{"compound": "Ca2RhIn3", "space_group": "R-3m", "system": "neutral Ca-on-Rh antisite, 24-atom cell", "method": "optB88-vdW", "D(E) averaged from about 0.4 eV below to about 0.4 eV above EF [states/eV per atom]": 0.529}
{"compound": "NiAs-type IrSn", "space_group": "#194", "system": "point defect Zr_Sn, 12.5% Zr doping", "method": "GGA-PBEsol", "D(E) averaged from about 0.4 eV below to about 0.4 eV above EF [states/eV per atom]": 0.492}
{"compound": "L12 Pt3In", "system": "point defect Fe_Pt, 1-in-24 replacement", "method": "r²SCAN", "D(E) averaged from about 0.4 eV below to about 0.4 eV above EF [states/eV per atom]": 0.578, "spin polarisation of the electronic states near the Fermi level [%]": -7.21, "net spin magnetization integrated over the cell [Bohr magnetons]": 5.222, "highest spin magnetic moment among all atomic sites [Bohr magnetons]": 3.530}
{"compound": "Pd2Se3", "space_group": "R-3c", "system": "neutral Pd vacancy, 30-atom cell", "method": "r²SCAN", "D(E) averaged from about 0.4 eV below to about 0.4 eV above EF [states/eV per atom]": 0.492}
{"compound": "V2W", "space_group": "#139", "system": "neutral point defect Va_V, supercell of 27 atoms", "method": "HSE06", "D(E) averaged from about 0.4 eV below to about 0.4 eV above EF [states/eV per atom]": 0.985}
{"compound": "Zr2Ti3NbN6", "space_group": "Pm", "system": "neutral Zr vacancy (site 2 of 2), 24-atom cell", "method": "OFR2", "D(E) averaged from about 0.4 eV below to about 0.4 eV above EF [states/eV per atom]": 0.365}
{"compound": "CaSi3", "space_group": "#139", "system": "point defect As_Si (site 2 of 2), 1-in-48 replacement", "method": "LDA", "D(E) averaged from about 0.4 eV below to about 0.4 eV above EF [states/eV per atom]": 0.331}
{"compound": "NbWS2Se2", "space_group": "#156", "system": "point defect I_Se (site 3 of 4), 1-in-16 replacement", "method": "LDA", "remark": "doubtful: the cells may differ in a second way, such as a distortion that only some of them made, so their differences needn't come from the stated change", "D(E) averaged from about 0.4 eV below to about 0.4 eV above EF [states/eV per atom]": 0.341}
{"compound": "TaTiNi10", "space_group": "#12", "method": "AM05", "D(E) averaged from about 0.4 eV below to about 0.4 eV above EF [states/eV per atom]": 1.026}
{"compound": "Sc6RuTe2", "space_group": "P31m", "system": "Hf substituting for Sc (11-fold site), 1 in 18", "method": "HISS", "remark": "doubtful: the cells may differ in a second way, such as a distortion that only some of them made, so their differences needn't come from the stated change", "D(E) averaged from about 0.4 eV below to about 0.4 eV above EF [states/eV per atom]": 0.553}
{"compound": "Sc3RuCoGa4", "space_group": "P3", "system": "neutral Sc vacancy, 27-atom cell", "method": "optB88-vdW", "D(E) averaged from about 0.4 eV below to about 0.4 eV above EF [states/eV per atom]": 0.625}
{"compound": "YZr3Al8", "space_group": "P3m1", "system": "Ti substituting for Zr (next to 12 Al, 3 Y and 1 Zr), 16.7% Ti", "method": "TM", "D(E) averaged from about 0.4 eV below to about 0.4 eV above EF [states/eV per atom]": 0.439}
{"compound": "rhombohedral Sb", "space_group": "#166", "system": "point defect Hf_Sb, 1-in-54 replacement", "method": "N12", "remark": "doubtful", "D(E) averaged from about 0.4 eV below to about 0.4 eV above EF [states/eV per atom]": 0.286}
{"compound": "AgIn4", "space_group": "#139", "system": "neutral point defect C_i, supercell of 25 atoms", "method": "MS-PBEl", "remark": "doubtful", "D(E) averaged from about 0.4 eV below to about 0.4 eV above EF [states/eV per atom]": 0.376}
{"compound": "Ru2RhAl3", "space_group": "P-3m1", "system": "neutral Ru vacancy, 36-atom cell", "method": "TM", "D(E) averaged from about 0.4 eV below to about 0.4 eV above EF [states/eV per atom]": 0.494}
{"compound": "Zr6VTe2", "space_group": "P-62m", "method": "rev-vdW-DF2", "D(E) averaged from about 0.4 eV below to about 0.4 eV above EF [states/eV per atom]": 0.914}
{"compound": "AuAl", "space_group": "#140", "system": "point defect Si_Al, 1-in-16 replacement", "method": "WC", "D(E) averaged from about 0.4 eV below to about 0.4 eV above EF [states/eV per atom]": 0.245}
{"compound": "Mo2FeB2", "space_group": "#127", "system": "point defect Al_B, 1-in-12 replacement", "method": "HSE06", "D(E) averaged from about 0.4 eV below to about 0.4 eV above EF [states/eV per atom]": 0.374, "spin polarisation of the electronic states near the Fermi level [%]": 18.34, "net spin magnetization integrated over the cell [Bohr magnetons]": 17.8, "highest spin magnetic moment among all atomic sites [Bohr magnetons]": 2.924}
{"compound": "CaNiGe", "space_group": "P4/nmm", "system": "Ga substituting for Ge, 1 in 8", "method": "optB88-vdW", "D(E) averaged from about 0.4 eV below to about 0.4 eV above EF [states/eV per atom]": 0.740}
{"compound": "MgLaY", "space_group": "#107", "system": "point defect Ca_Mg, 1-in-9 replacement", "method": "optB88-vdW", "D(E) averaged from about 0.4 eV below to about 0.4 eV above EF [states/eV per atom]": 1.193}
{"compound": "NbMoCo8Al2", "space_group": "#156", "method": "GGA-PBEsol", "D(E) averaged from about 0.4 eV below to about 0.4 eV above EF [states/eV per atom]": 1.313, "spin polarisation of the electronic states near the Fermi level [%]": -7.18, "highest spin magnetic moment among all atomic sites [Bohr magnetons]": 0.711}
{"compound": "Nb2MnRu3", "space_group": "#123", "method": "r²SCAN", "D(E) averaged from about 0.4 eV below to about 0.4 eV above EF [states/eV per atom]": 0.539, "spin polarisation of the electronic states near the Fermi level [%]": 8.14, "highest spin magnetic moment among all atomic sites [Bohr magnetons]": 3.993}
{"compound": "Sc6PtCu5", "space_group": "#65", "method": "r²SCAN", "D(E) averaged from about 0.4 eV below to about 0.4 eV above EF [states/eV per atom]": 0.664}
{"compound": "Ti3Ru", "space_group": "#225", "system": "point defect Ta_Ti (next to 4 Ru and 4 Ti), 1-in-24 replacement", "method": "GGA-PBEsol", "remark": "doubtful: the cells may be in different spin or electronic states, so their differences needn't come from the stated change", "D(E) averaged from about 0.4 eV below to about 0.4 eV above EF [states/eV per atom]": 1.468, "net spin magnetization integrated over the cell [Bohr magnetons]": 0.784, "highest spin magnetic moment among all atomic sites [Bohr magnetons]": 0.701}